Simulation summary

At the HSE06 level, the complex formed by a substitutional Si impurity at the Hf site and a substitutional Si impurity at the Hf site in monoclinic hafnium oxide (charge +1, spin 1/2, about C1 symmetry, nucleus: O with 1 Si at 1.75 Å and 2 Hf at 2.27 to 2.59 Å, with the most spin) shows an oxygen-17 hyperfine interaction tensor eigenvalue closest to zero of 25.3 MHz, a ¹⁷O principal hyperfine coupling constant (middle by magnitude) of 25.6 MHz, a largest-magnitude principal value of the ¹⁷O hyperfine tensor of -226 MHz and a core spin-polarisation contribution to A_iso(¹⁷O) of 72.0 MHz.
At the PBEsol level, anatase-phase TiO2 in which 1 Gd and 1 Ta replace Ti atoms in a cell of 16 formula units (space group P1, lowest-energy configuration sampled, fully relaxed at zero pressure, a ≤ b in the parent anatase frame, single domain, strain held fixed, 0 K) (remark: the same calculation in r2SCAN+rVV10 missed its lab check; the cell is polar, so this may be a frozen ferroelectric's response) shows an avg. static dielectric constant κ of 49.5, an εs along a of 55.6, a static relative permittivity along the b axis of 60.6 and a static relative permittivity along the c axis of 32.3.
According to RPBE, an ordered substitutional alloy with Si occupying 1/32 of the Ge sites in germanium (Ge) [Fd-3m] (neutral Ge31Si supercell, space group I-43m, uniaxial tension along [111], all other stress components relaxed) has a Cauchy stress at 1% tensile strain of 1.18 GPa, a Cauchy stress at 2.5% tensile strain of 2.84 GPa, a Cauchy stress at 5% tensile strain of 5.23 GPa, a Cauchy stress at 7.5% tensile strain of 7.31 GPa, a Cauchy stress at 10% tensile strain of 9.12 GPa and a Cauchy stress at 12.5% tensile strain of 10.3 GPa.
According to r2SCAN + harmonic transition-state theory, a Si3≡C• dangling bond near the Al2O3/4H-SiC(0001) interface (0.9 Å into the 4H-SiC from interface 2, the C face, (000-1), of 4H-SiC against Al2O3, total charge 0, reaction: C-H → bare C + H in a nearby bond) (remark: one path at one site in one model; may include a change elsewhere in the stack; only H's modes are counted; no tunnelling; the same calculation in HSE06 missed its lab check) has a kf,H/kf,D at 125 °C of 3.6, a kf,H/kf,D at 400 °C of 2.2, a hydrogen/deuterium rate ratio of the back reaction at 125 °C of 3.4 and a hydrogen/deuterium rate ratio of the back reaction at 400 °C of 2.2.
According to r2SCAN molecular dynamics, the recoil ejection of ZnCl from the surface of HCl-modified (3.4 nm⁻²) reconstructed a-InGaZnO4 surface with OH (5.227 eV recoil of ZnCl as a whole along the outward surface normal, 2 Zn-O bonds to the surface, Zn 1.08 Å below the highest atom, 1.16 nm² cell, 0 K, single trajectory, departing fragment = kicked atoms plus any ligands still attached, minus any atoms that broke away) (remark: may be off, as the trajectory didn't conserve energy well; a learned potential made the glass) has a decelerating force on the departing fragment at 16.3 fs of 1.99 eV/Å, a decelerating force on the departing fragment at 34.3 fs of 2.77 eV/Å, a decelerating force on the departing fragment at 56.8 fs of 2.44 eV/Å, a decelerating force on the departing fragment at 85.3 fs of 0.41 eV/Å, a decelerating force on the departing fragment at 121.3 fs of 1.28 eV/Å and a decelerating force on the departing fragment at 167.8 fs of 1.23 eV/Å.
According to r2SCAN ΔSCF on r2SCAN+rVV10 geometries, an N atom (in C2H6N; bonded to 2 C, and to Ti of the surface) of the adsorbed product of the step Zr(NMe2)4 → Zr(NMe2)3* + NMe2* on bare TiN(100) (coverage 0.86 per nm²) (remark: not checked against measurements; the program warned about the relaxation's electronic state; the product may have lower forms) has an initial-state part of the N 1s shift (relative to N bonded to 2 C and Zr in gaseous Zr(NMe2)4, after adding the adsorbate-free surface's work function) of -0.15 eV.
At the HSE06 on r2SCAN geometries level, a Zn atom (with a share of the trapped electrons; neighbours O at 1.95, 1.98 and 2.02 Å; nearest metal In at 2.63 Å; 2.2 Å from the defect) at an O vacancy holding one H (charge -1; as H on metal; the missing O was bonded to 1 In, 1 Ga and 1 Zn; nearest metals Ga at 1.7 Å, In at 2.0 Å, Zn at 2.2 Å, Ga at 3.2 Å and Ga at 3.7 Å) in amorphous InGaZnO_x (In/Ga/Zn molar ratio 1/4/1) (remark: such values missed their lab check; a learned potential made the glass; metals trap two of the electrons, and in HSE06 such forms are almost never as stable as charge +1; the sign means little, as η is near 1) shows a nuclear quadrupole coupling constant C_Q of ⁶⁷Zn of 25.1 MHz and an EFG tensor asymmetry of 0.97.
According to LC-ωPBE-D3(BJ)/SMD//B3LYP-D4, the aqueous oxidation of the Si-Si bond of SiF2-Si on an edge of a ten-atom cage cut from silicon and capped with H, as on a (100) face (a cluster model of silicon) by H2O2 with HF (3 further explicit waters, etchant at 1 mol/L, its parts already together, multistep oxidation) (remark: this method missed its lab check; the change with temperature is unreliable) has a log10 of the per-bond transition state theory rate in s⁻¹ at 80 °C with 1 M preformed etchant complex of 0.5.
According to PBEsol, P42/nmc ZrO2 containing 3.12 cation% Mg, compensating O vacancies on 1.56% and further uncompensated O vacancies on 3.12% of the O sites (cell and ions relaxed to zero stress, single Zr31MgO61 SQS cell) (remark: not checked against measurements) has a shortest edge length of the pseudo-cubic unit cell of 5.062 Å, an intermediate-length cell edge in the pseudocubic setting of 5.062 Å and a max(apc, bpc, cpc) of 5.155 Å.
At the PBEsol level, the band of the Si-O stretch of OH bonded to Si (the lower in wavenumber of 2 such; 3 modes per cell) at the reacting site after the step Ge-O-H* + HfCl4 → Ge-O-HfCl3* + HCl (earlier: GeCl4 binds at O-H and loses Cl as HCl, then H2O replaces the grafted group's Cl with OH, releasing HCl (three times)) on α-cristobalite SiO2(101) with 4.9 single silanols per nm² (1.6 nm² cell) (remark: such values missed their lab check in r2SCAN+rVV10; the product may have lower forms) shows an intensity-weighted band centre (harmonic) of 897 cm-1.
According to PBEsol ΔSCF on r2SCAN+rVV10 geometries, an F atom (in F5W; bonded to W; F-W 1.85 Å; one of 2 alike) of the adsorbed product of the step WF6 → WF5* + F* on clean Rh(111) surface (coverage 1.01 × 10¹⁴ cm⁻²) (remark: its lab check passed, but had no case like this; the product may have lower forms) has a F 1s binding energy (referenced to the Fermi level, calibrated to one measured line) of 684.42 eV.
At the r2SCAN level, Si on Hf's site near the interface of orthorhombic Hf0.5Zr0.5O2(100) on amorphous SiO2 (0.1 Å into the amorphous SiO2 from interface 1, at a site bonded to 6 O, Fermi level at the VBM of orthorhombic Hf0.5Zr0.5O2, against Si and hcp Hf) (remark: one site in one model; includes a wider rearrangement of the stack; not converged with the cell's size; not checked against measurements) shows an E_form(q = 0) of 2.88 eV, an E_form(q = -1) of 7.61 eV and an E_form(q = -2) of 11.37 eV.
At the r2SCAN-D4/SMD//B3LYP-D4 level, the aqueous oxidation of the Si-B bond of SiH2(OH)-BH3⁻ (a cluster model of boron-doped silicon) by H2O2 with F⁻ (one-step oxidation by 1 molar preassociated etchant with 3 added explicit waters) (remark: this method missed its lab check; continuum solvation is poor at so high a charge) shows a ΔG‡ at 25 °C (maximum rise in G from the reactants or any prior minimum) of 96.6 kJ mol⁻¹ and a log10 of the per-bond transition state theory rate in s⁻¹ at 25 °C with 1 M preformed etchant complex of -4.1.
According to optB88-vdW on rev-vdW-DF2 geometries, an ordered monolayer of the carboxylic acid C3H6O2 (R-COOH → RCOO* + ½ H2, R = ethyl) on bare Ag(111) surface (4.63 × 10¹⁴ molecules/cm², 1 per cell) (remark: this kind of calculation missed its lab check; such changes were mostly too negative; noisy by about 0.05 eV) has a work function change upon coating of -0.13 eV.
At the harmonic transition-state theory on RPBE//rev-vdW-DF2 level, the reaction TiF2* → TiF* + F* on Al-terminated γ-TiAl(110) precovered with 17.5 Al per nm² (slab cell with a surface area of 1.37 nm²) shows a log10 kf(200 °C) in s⁻¹ of 7.7, a log10 kf(300 °C) in s⁻¹ of 8.6, a log10 kf(400 °C) in s⁻¹ of 9.3 and a log10(k_rev/s⁻¹) at 300 °C, per site at unit coverages of 9.1.
According to r2SCAN+rVV10//rev-vdW-DF2, the reaction CH3N* → CH3* + N* on Al-terminated Ni2Al3(10-11) (remark: the same calculation in rev-vdW-DF2 missed its lab check) has an activation barrier relative to the adsorbed reactant of 1.53 eV.
At the PW6B95-D3(BJ)//ωB97X-D3(BJ) level, the pre-reaction complex for the gas-phase abstraction reaction Al(C2H5)3 + CF3 → Al(C2H4)(C2H5)2 + CHF3 (S = 1/2) (remark: not checked against measurements) shows a H − H(separated reactants) at 298 K of -9.4 kJ mol⁻¹.
At the r2SCAN ΔSCF on r2SCAN+rVV10 geometries level, an S atom (bonded to 3 Co of the surface) of reacted COS (split into CO (on Co) and S (on Co)) on clean Co(0001) surface (coverage 1.19 × 10¹⁴ cm⁻²) (remark: not checked against measurements; other products may be lower) shows a S 2p3/2 binding energy shift relative to S bonded to C in gas-phase COS (work function of the adsorbate-free surface added) of -4.82 eV, a S 2p3/2 BE shift, initial-state part (adsorbate-free surface WF added, reference: S bonded to C in gas-phase COS) of -0.39 eV and a S 2p3/2 BE shift due to final-state effects, referenced to S bound to C in COS vapor (WF of the adsorbate-free surface added to the BE) of -4.43 eV.
At the HSE06 level, the complex formed by a substitutional La impurity at the Hf site and a substitutional W impurity at the Hf site in HZO (HfZrO4) [Pc] (polar orthorhombic phase, Hf and Zr in alternate (001) planes, charge -2, spin 3/2, about C1 symmetry, nucleus: O with 2 Zr at 2.06 to 2.19 Å, 1 W at 2.16 Å and 1 La at 2.47 Å, 2.16 Å from the atom with the most spin) shows an oxygen-17 hyperfine interaction tensor eigenvalue closest to zero of -0.79 MHz, a ¹⁷O principal hyperfine coupling constant (middle by magnitude) of -3.95 MHz, a largest-magnitude principal value of the ¹⁷O hyperfine tensor of -6.39 MHz and a core spin-polarisation contribution to A_iso(¹⁷O) of 1.17 MHz.
According to TASK, O_i near the HfO2/GaN(0001) interface (1.0 Å into the amorphous HfO2 from interface 1, the Ga face, (0001), of GaN against HfO2, bonded to 2 Ga + 1 N at charge +2, bonded to 1 Ga + 2 Hf at charge -2) (remark: one site in one model; shallow levels aren't counted; includes a wider rearrangement of the stack; the defect moves or rebonds away from this site; its depth differs with its charge) has a lowest-energy charge state with the Fermi level at the GaN valence band edge of 2 e and an equilibrium charge state with EF at the conduction band edge of GaN of -2 e.
At the r2SCAN (VASP) level, substitutional Si on the Sc sublattice at an anti-phase boundary on (111) in scandium trialuminide (Al3Sc) [Pm-3m] (displacement vector 1/2[1-10], relative to its bulk site) (remark: not checked against measurements; the reference site may not be converged) shows a segregation energy at a site with 11 aluminum and 1 scandium neighbours, 1.2 Å from the fault centre of -1.030 eV, a site energy at 3.5 Å from the fault center with 12 Al neighbors of -0.273 eV, a site energy at 5.9 Å from the fault center with 12 Al neighbors of -0.078 eV and a site energy at 8.3 Å from the fault center with 12 Al neighbors of -0.093 eV.
At the ωB97X-D3(BJ) level, the transition state of the gas-phase protolysis TaCp(CO)4 + HBr → TaBr(CO)4 + CpH (singlet pathway) shows a d(Ta–C) of the breaking bond of 2.35 Å, a Mayer bond order (MBO) of the Ta–C bond being broken of 1.84, a d(H–Br) of the breaking bond of 2.09 Å, a Mayer bond order (MBO) of the H–Br bond being broken of 0.30, a Ta···Br separation in the nascent bond of 3.65 Å and a Mayer bond order (MBO) of the Ta–Br bond being formed of 0.20.
According to PW6B95-D3(BJ)//ωB97X-D3(BJ), the precursor complex for gas-phase protolysis, Zr(N(CH3)2)4 + N2H4 → Zr(N(CH3)2)3(NH2NH) + HN(CH3)2 (in the singlet electronic state) (remark: not checked against measurements) has a H − H(separated reactants) at 298 K of -49.8 kJ mol⁻¹.
According to r2SCAN molecular dynamics, one impact of a neutral 25 eV Ar atom on Si(111), with one H on each top Si atom, after 5.2 exchanges per nm² of H for F (incident along the normal, on a line that passes 1.28 Å from F 1.6 Å above the top and 1.25 Å from Si 0.1 Å below the top, slab at 0 K, depths below the host's highest atom, negative above it) (remark: one trajectory, not a mean) has a total kinetic energy of the slab atoms after 32.6 fs of 6.35 eV, a total kinetic energy of the slab atoms after 39.9 fs of 5.53 eV, a total kinetic energy of the slab atoms after 87.9 fs of 5.49 eV, a total kinetic energy of the slab atoms after 227.4 fs of 5.64 eV, a total kinetic energy of the slab atoms after 336.9 fs of 3.85 eV and a total kinetic energy of the slab atoms after 498.9 fs of 2.80 eV.